When a 2D sheet of ordered GeSe0.75Te0.25 (P21/m) (N = 2 layers) is calculated with HSE, the electron affinity χ is 3.38 eV.
We ran PET-OMat-S (machine-learned potential) on ordered Ta0.5Nb0.5WCo3Ni3 (Imm2) and found that its bulk modulus B0 is 237 GPa.
We ran GGA-PBEsol on Ag4Ga4Se7S (P1) and found that its enthalpy of formation is -0.42 eV atom⁻¹.
When a (111)-oriented surface of NiCd3 (Pm-3m) (7.1 Å thick layer) is calculated with BLYP (remark: doubtful), the E_vac − EF is 3.72 eV.
We ran TM on a substitutional Ni impurity at the Rh site (Ni_Rh) in ScRh2Si2 (I4/mmm) (1-in-10 replacement) and found that its N(E) within ~0.4 eV of EF is 0.462 states/eV per atom.
When NaTl2MnCl6 (I4/m) is calculated with SCAN+rVV10, the calculated largest energy gap near the Fermi level is 1.193 eV and the calculated energy separation between the highest filled and lowest empty states is 0.810 eV.
We ran HSE on ScVAu4 (P4/mmm) (remark: doubtful: it includes the strain energy of another functional's geometry) and found that its enthalpy of formation is -0.56 eV atom⁻¹.
When a (110)-oriented surface of RuCuAl3 (I4mm) (4.4 Å thick layer) is calculated with GGA-PBEsol (remark: doubtful), the N(E) within ~0.2 eV of EF is 0.500 states/eV per atom.
We ran GGA-PBEsol on PuSbTe (P4/nmm) and found that its cell volume per atom is 26.7 Å³/atom.
We ran GGA-PBEsol on a substitutional vanadium impurity at the W site in D019 WIr3 (1-in-6 replacement) and found that its N(E) within ~0.4 eV of EF is 0.537 states/eV per atom.
When a (100)-oriented surface of ordered Ga0.2Al0.8As0.4Sb0.6 (I-4m2) (6.3 Å thick layer) is calculated with r²SCAN, the surface energy is 0.71 J/m².
When a (100)-oriented surface of ScPt2Si2 (P4/nmm) (9.7 Å thick layer) is calculated with HSE, the N(E) within ~0.2 eV of EF is 0.433 states/eV per atom.
When ScFe2SiC (Cmcm) is calculated with SevenNet-l3i5 (machine-learned potential), the polycrystalline shear modulus in the Voigt-Reuss-Hill approximation is 49.02 GPa, the E_VRH is 133.7 GPa, the polycrystalline Poisson's ratio ν (Hill average) is 0.364, the longitudinal sound velocity vl (polycrystalline) is 6.559 km s⁻¹, the S-wave velocity of the polycrystalline material is 3.037 km s⁻¹ and the Debye characteristic temperature from elastic data is 441.2 K.
When La2Pd2Au3 (C2/m) is calculated with HSEsol, the calculated VBM–CBM gap is 0.00 eV.
When W2Pt2AgAu (Imma) is calculated with GGA-PBEsol, the enthalpy of formation is -0.14 eV atom⁻¹.
We ran r²SCAN+D4 on neutral Cu in an interstitial position (Cu_i) in Cd4Zn3Te7 (Imm2) (28-site supercell, all Δμ = 0 relative to the elemental phases) (remark: doubtful: it includes the strain energy of another functional's geometry) and found that its energy of formation is 2.11 eV.
When Ba substituting for Ca in CaSc2In3 (P4/mmm) (1 in 4) is calculated with PET-MAD-S 1.6 (machine-learned potential), the substitution energy is 0.21 eV.
We ran LAK on a (110)-oriented surface of InBN2 (I-42d) (9.5 Å thick layer) and found that its electron affinity χ is 3.89 eV.
We ran r²SCAN+D4 on a substitutional Hg impurity at the Cd site (Hg_Cd) in Na2CdSTe (P3m1) (1-in-9 replacement) and found that its substitution energy is 0.82 eV.
When KMo6S8 (R-3) is calculated with SOGGA, the N(E) within ~0.4 eV of EF is 0.542 states/eV per atom.
We ran HISS on a (010)-oriented surface of ordered Cs0.5K0.5C (Pnma) (8.8 Å thick layer) (remark: doubtful: it includes the strain energy of another functional's geometry) and found that its surface energy is 0.27 J/m².
When a (11-20) surface slab of ordered Ga0.75Al0.25P0.25Sb0.75 (thickness: approx. 8 Å, indexing: ordered cell, substitution: As for outermost Sb) is calculated with HSE, the calculated minimum vertical band gap is 1.932 eV.
We ran HSE on a (100)-oriented surface of Sc2Ru3Al (Cmmm) (10.8 Å thick layer) (remark: doubtful: it includes the strain energy of another functional's geometry) and found that its surface energy is 2.15 J/m².
We ran r²SCAN on NiAl2B2 (P4/mbm) and found that its cell volume per atom is 9.6 Å³/atom.
When a (001)-oriented surface of aluminum niobate (P2/c) (7.3 Å thick layer) is calculated with LDA (remark: doubtful: it includes the strain energy of another functional's geometry), the surface energy is 1.79 J/m².
We ran HSE on a (100)-oriented surface of SrHfIr2Al (I-4m2) (4.2 Å thick layer) and found that its N(E) within ~0.2 eV of EF is 0.634 states/eV per atom.
We ran HISS on a substitutional Rb impurity at the Ba site (Rb_Ba) in BaLaZn2Si2 (P-3m1) (11.1% Rb doping) and found that its N(E) within ~0.4 eV of EF is 0.359 states/eV per atom.
We ran mBEEF on a substitutional Sn impurity at the In site (Sn_In) in ZrIr2In (I4/mmm) (1-in-8 replacement) (remark: doubtful: it includes the strain energy of another functional's geometry) and found that its substitution energy is -0.20 eV.
When a substitutional P impurity at the S site (P_S) (site 1 of 2) in TaS2H (R3m) (1-in-14 replacement) is calculated with PET-OMat-S (machine-learned potential) (remark: doubtful: it includes the strain energy of another functional's geometry), the substitution energy is 2.18 eV.
When Lu substituting for Y in Y2Sc5InN8 (C2/m) (1 in 6) is calculated with SCAN0, the calculated largest energy gap near the Fermi level is 2.300 eV and the calculated energy separation between the highest filled and lowest empty states is 2.300 eV.
We ran mBEEF on the neutral K self-interstitial (K_i) in KHg2AlS4 (I222) (32-site supercell, all Δμ = 0 relative to the elemental phases) (remark: doubtful: it includes the strain energy of another functional's geometry) and found that its energy of formation is -0.16 eV.
We ran r²SCAN+rVV10 on the (100) surface of VPd7 (I4/mmm) (5.8 Å film) and found that its E_vac − EF is 4.90 eV.